Computed values

| Compound | Symmetry | System | Method | Remark | Result |
|---|---|---|---|---|---|
| substitutional nitrogen on the oxygen site with additional hydrogen in the vicinity of the amorphous Al2O3/bixbyite In2O3(001) interface | - | 0.1 Å past interface 1 into the bixbyite In2O3 | r²SCAN | one site in one model; not checked against measurements | passivation reaction energy (negative if exothermic) exchanging atoms with H2 molecules (Fermi level at mid-gap of bixbyite In2O3) -2.41 eV |
| reaction SiH2Cl* → SiH2* + Cl* on Si-terminated ZrSi2(021) (axes c < a < b) | - | - | r2SCAN+rVV10//rev-vdW-DF2 | not checked against measurements | reaction energy (each species adsorbed separately) -0.69 eV |
| GaN | - | substitutional Ca impurity at the Ga site, ground-state structure at each charge state q | HSE | a charge isn't stable at this strain; not checked against measurements | transition level above the valence band top at -2% biaxial strain in the (001) plane (+1/0) -0.029 eV; transition level above the valence band top at +2% biaxial strain in the (001) plane (+1/0) -0.009 eV; transition level above the valence band top at -1% strain under uniaxial stress along [100] in the most favourable orientation (+1/0) -0.002 eV |
| m-HfO2 | - | substitutional In impurity at the Hf site, charge +1, spin 1, about C1 symmetry, nucleus: O with 2 Hf at 2.07 to 2.10 Å, 1 O at 2.32 Å and 1 In at 2.50 Å, 2.98 Å from the atom with the most spin | DD-PBE0 on HSE06 geometries | a lower, rearranged state exists | isotropic ¹⁷O hyperfine coupling a -23.0 MHz; axial ¹⁷O hyperfine coupling b (A∥ = a + 2b) -46.8 MHz; quadrupole coupling eQVzz/h of ¹⁷O -11.1 MHz; net spin on the atom (in its Voronoi cell) 0.600 electrons |
| Pt5TlAs | P4/mmm | r2SCAN structure | HSE06 + Boltzmann transport with a constant mean free path | not checked against measurements | transverse orbital magnetoresistance Δρ/ρ (averaged over three axes, with field times mean free path at 100 T nm) 1.2 %; transverse orbital magnetoresistance Δρ/ρ (averaged over three axes, with field times mean free path at 1000 T nm) 44 %; longitudinal orbital magnetoresistance Δρ/ρ (averaged over three axes, with field times mean free path at 100 T nm) 0.30 %; longitudinal orbital magnetoresistance Δρ/ρ (averaged over three axes, with field times mean free path at 1000 T nm) 11 % |
| 3C-SiC | F-43m | substitutional Zn impurity at the C site, 1 × 10^20 defects per cm^3, each with charge +1 and 3 unpaired electrons, no phonon scattering by free carriers | PBEsol (partly with r2SCAN force constants) + T-matrix and Boltzmann transport | the same calculation in r2SCAN missed its lab check on dopants that give free carriers; the defect's scattering is probably a little low; leaves out scattering by the defect's spin or reorientation; may not be converged in the phonon mesh; from a small supercell, whose images affect the defect strongly | lattice thermal conductivity at 300 K (with only the defect's force-constant change) 237 W/(m K) |
| In-Ga-Zn oxide (amorphous, 1:2:1 metal atomic ratio) | - | Ga atom (neighbours O at 1.81, 1.82 and 1.90 Å; nearest metal Zn at 2.78 Å; 1.78 Å from the defect) with the most spin in its sphere at an O vacancy (charge +1; the missing O was bonded to 1 In, 2 Ga and 1 Zn; nearest metals Ga at 1.8 Å, In at 1.9 Å, Ga at 2.1 Å, Zn at 2.5 Å and Zn at 3.5 Å) | r²SCAN | not checked against measurements; a learned potential made the glass; this method's Ga and In couplings were 30 to 70% too small in two measured radicals; the isotropic part lacks core polarization; this form is never the stable one in HSE06 | isotropic ⁶⁹Ga hyperfine coupling 958 MHz; principal ⁶⁹Ga hyperfine value (smallest in size) 892 MHz; principal ⁶⁹Ga hyperfine value (middle in size) 900 MHz; principal ⁶⁹Ga hyperfine value (largest in size) 1082 MHz |
| a single Ru adatom on Co(0001) with Mo in a quarter of its top layer | - | - | RPBE | functionals disagree on its spin; the added element's arrangement is assumed | distance to the nearest Mo atom (at its lowest site) 2.28 Å; height above the clean surface's outermost atom (at its lowest site) 1.79 Å; Bader charge (at its lowest site) -0.22 e; magnitude of its Hirshfeld spin moment (at its lowest site) 0.66 μB |
| wurtzite Al0.75Sc0.25N with Y on 16.7% of the cation sites | - | (0001) film at 0% biaxial strain, one quasi-random Al28Sc12Y8N48 cell, single domain | r²SCAN | the same calculation in r2SCAN+rVV10 missed its lab check | piezoelectric constant d33,f of a clamped film (along its normal) 12.55 pm/V |
| low-density non-crystalline InGaZnO4 (mass density 5.24 g/cm³) | - | Ga atom (bonded to 4 O; 3.97 Å from the defect) at an O vacancy holding two H (charge +2; as one H on metal and a hydroxyl; the missing O was bonded to 2 In and 2 Zn; nearest metals In at 2.0 Å, In at 2.2 Å, Zn at 2.2 Å, Zn at 2.3 Å and Ga at 3.4 Å) | r²SCAN | such values missed their lab check; a learned potential made the glass | quadrupole coupling C_Q of ⁷¹Ga 20.5 MHz; field-gradient asymmetry η 0.60 |
| the gas-phase dissociative ionization e⁻ + B(OEt)2 → B(OEt) + OEt⁺ (rearranged) + 2 e⁻ | - | - | PBE0-D3(BJ)//ωB97X-D3(BJ) | not checked against measurements | thermochemical threshold energy at 0 K 10.07 eV |
| gas-phase reaction CoCp(CO)(thf) → CoCp(CO) + THF | - | thf: tetrahydrofuran | a collision-limit estimate on PBE0-D3(BJ) | not checked against measurements; a ground state's spin is unsure; at the collision or kT/h limit | log10 of an upper bound on the high-pressure rate constant in s⁻¹ (200 °C) 13.0 |
| gaseous Ru(EtCp)2 | - | name: bis(ethylcyclopentadienyl)ruthenium | ωB97X-D3(BJ) | - | shortest Ru-C distance (center to ligand) 2.165 Å; longest Ru-C distance (center to ligand) 2.173 Å; EtCp-Ru-EtCp angle 180 degrees |
| dissociation of adsorbed AlH2(N(CH3)2) into adsorbed AlH(N(CH3)2) and an adsorbed H atom on the Al-terminated (110) surface of Al3Ti | - | - | r2SCAN+rVV10//rev-vdW-DF2 | this method puts whole depositions too far uphill | reaction energy (each species adsorbed separately) 0.05 eV |
| amorphous oxide of In and Zn in the atomic ratio 1:1 | - | In atom (neighbours O at 2.09, 2.11, 2.18 and 2.53 Å; nearest metal Zn at 3.16 Å; 2.14 Å from the defect) with the most spin in its sphere at an O vacancy (charge +1; the missing O was bonded to 3 In and 1 Zn; nearest metals In at 2.1 Å, In at 2.5 Å, Zn at 2.6 Å, In at 2.9 Å and Zn at 3.4 Å) | LAK on r2SCAN geometries | not checked against measurements; a learned potential made the glass; it may ionize in a larger cell; the isotropic part lacks core polarization; this form is never the stable one in HSE06 | isotropic ¹¹⁵In hyperfine coupling 4239 MHz; principal ¹¹⁵In hyperfine value (smallest in size) 4156 MHz; principal ¹¹⁵In hyperfine value (middle in size) 4162 MHz; principal ¹¹⁵In hyperfine value (largest in size) 4399 MHz |
| 2H-MoS2:V (P63/mmc, [V] = 3.7×10²⁰ cm⁻³, 2% of Mo sites) | - | layered bulk crystal, periodic neutral dopants, pristine r2SCAN+rVV10 cell, no SOC | LAK on r2SCAN+rVV10 geometries | the same calculation in HSE06 missed its lab check | optical effective mass along c (undoped host with as many holes in rigid bands) 0.886 m_e; optical effective mass perpendicular to c (undoped host with as many holes in rigid bands) 0.736 m_e |